Within DFT-r2SCAN, a nickel-for-aluminum substitution (Ni_Al) in CuAu-ordered GaAlAs2 (an ordered alloy) is found to have a nearest-neighbour Ni–As distance, charge state 0 of 2.35 Å, a magnitude of the Ni displacement from its lattice site for defect charge 0 of 0.04 Å, a nearest-neighbour Ni–As distance, charge state -1 of 2.34 Å, a magnitude of the Ni displacement from its lattice site for defect charge -1 of 0.11 Å, a nearest-neighbour Ni–As distance, charge state -2 of 2.32 Å and a magnitude of the Ni displacement from its lattice site for defect charge -2 of 0.06 Å.